Computed values

* Ga$_3$Al$_4$N$_7$ [R3m]: LDA harmonic mean of the directional hole effective masses 0.660 mₑ